{"formula": "Hf5Ta", "sg": "P-62m", "case": "in the unit cell of ScHf5", "xc": "PBEsol", "density of electronic states g(E) within roughly 0.2 eV on either side of the Fermi level [states/eV per atom]": 1.175}
{"formula": "AuPt", "sg": "Pm", "xc": "LAK", "density of electronic states g(E) within roughly 0.2 eV on either side of the Fermi level [states/eV per atom]": 0.703}
{"formula": "CoAl", "sg": "P-6m2", "xc": "revPBE", "density of electronic states g(E) within roughly 0.2 eV on either side of the Fermi level [states/eV per atom]": 0.636, "Fermi-surface average of v_F [10⁵ m/s]": 4.438, "spin polarization ratio near the Fermi energy [%]": -26.23, "largest local magnetic moment (spin contribution) [μB]": 0.772}
{"formula": "Hf2NSe", "sg": "Pmm2", "xc": "LDA", "density of electronic states g(E) within roughly 0.2 eV on either side of the Fermi level [states/eV per atom]": 0.473, "Fermi-surface average of v_F [10⁵ m/s]": 3.777}
{"formula": "Ge (germanium)", "sg": "Ia-3", "case": "at 1 GPa", "xc": "GFN1-xTB (tight binding)", "density of electronic states g(E) within roughly 0.2 eV on either side of the Fermi level [states/eV per atom]": 0.169}
{"formula": "NbSi4Ti", "sg": "Amm2", "xc": "BLYP", "density of electronic states g(E) within roughly 0.2 eV on either side of the Fermi level [states/eV per atom]": 0.406}
{"formula": "Au2SrSnO4", "sg": "P-3m1", "xc": "BLYP", "remark": "doubtful", "density of electronic states g(E) within roughly 0.2 eV on either side of the Fermi level [states/eV per atom]": 0.685}
{"formula": "BaMgGe", "sg": "P4/nmm", "xc": "PBE", "density of electronic states g(E) within roughly 0.2 eV on either side of the Fermi level [states/eV per atom]": 0.112}
{"formula": "NiAs-type molybdenum mononitride", "case": "+1.5% (0001) biaxial strain", "xc": "r2SCAN", "density of electronic states g(E) within roughly 0.2 eV on either side of the Fermi level [states/eV per atom]": 0.472, "Fermi-surface average of v_F [10⁵ m/s]": 6.942}
{"formula": "Ti4Co5Pt", "sg": "P4/mmm", "case": "+3% biaxial strain in the (001) plane, other dimensions held", "xc": "PBEsol", "density of electronic states g(E) within roughly 0.2 eV on either side of the Fermi level [states/eV per atom]": 1.021}
{"formula": "tetragonal NbRu", "case": "uniaxial [110] strain of +1.2%", "xc": "PBE", "density of electronic states g(E) within roughly 0.2 eV on either side of the Fermi level [states/eV per atom]": 1.205, "Fermi-surface average of v_F [10⁵ m/s]": 4.451, "uniaxial stress (tension positive) [GPa]": 1.798}
{"formula": "Ga5GeSn2", "sg": "P3m1", "case": "in the unit cell of Sn2GeSi5", "xc": "r2SCAN", "density of electronic states g(E) within roughly 0.2 eV on either side of the Fermi level [states/eV per atom]": 0.456}